{"formula": "ZrMoN₂", "sg": "P6̄m2, no. 187", "xc": "PBEsol", "K_0 [GPa]": 294}